Simulation summary

We ran G0W0@r2SCAN (with r2SCAN's spin-orbit coupling added) on lutetium(III) phosphate in #180 and found that its calculated direct bandgap E_g,dir (G0W0 with SOC) is 8.44 eV and its calculated G0W0+SOC direct–fundamental gap difference is 0.00 eV.

We ran DFT-r2SCAN on Sc₆Os₆Ge₄BAs in #189 and found that its magnetic moment is 0.00 μ_B/atom.

When Ag₂InAlTe₄ in #82 is calculated with DFT-HSE06, the maximum phonon frequency ω_max at Γ (HSE06, no NAC) is 303 cm^-1, the IR intensity of the strongest mode (HSE06) is 536 km/mol per formula unit, the total IR intensity per unit volume (HSE06) is 4.95 km/mol per Å³, the fraction of the total IR intensity in the strongest line (HSE06) is 42 % and the frequency ω of the mode with the highest IR intensity at the HSE06 level is 303 cm^-1.

We ran DFT-r2SCAN on AlHf₄N₅ in #156 and found that its difference in reflectivity between polarization directions at a wavelength of 800 nm is 9 points.

We ran DFT-PBEsol on Ba2Hg in I4/mmm and found that its magnetic moment is 0.00 μ_B/atom.

We ran DFT-r2SCAN on MgAgSn in F-43m and found that its average volume per atom is 22.6 Å^3/atom.

We ran DFT-HSE06 on TaBO4 in I41/amd (temperature: 300) and found that its c-axis lattice thermal conductivity at 300 K from the Boltzmann transport equation with HSE06 is 55.92 W/mK.

We ran r2SCAN+U on CuBe4CoO6 in R-3m and found that its ΔH_f is -2.37 eV/atom.

Experimentally, TaC (phase not stated) has a mean surface energy of 1.29 J/m² (1373 K). When tantalum(IV) carbide (10-11) in #194 is calculated with DFT-r2SCAN, the surface energy σ is 2.61 J/m².

When DyThNi₄ in #47 is calculated with DFT-r2SCAN (remark: 4f levels left out), the calculated band gap is 0.00 eV.

We ran r2SCAN+rVV10 on iron thiophosphate in #12 and found that its magnetic moment is 0.00 μ_B/atom.

We ran strained cells' stresses (r2SCAN) on stannic sulfide in #227 and found that its P-wave modulus (AMSET input) is 84 GPa.